First-principles data

PBE+D3 run on lithium bismuthide (Li3Bi) (space group #194), neutral vacancy on the Li sublattice (11-fold site), 24-atom cell (remark: doubtful) finished: calculated width of the largest electronic gap close to EF = 0.482 eV; vs experimental value: undoped Li3Bi (Fm-3m): band gap = 0.7 eV (thermal gap)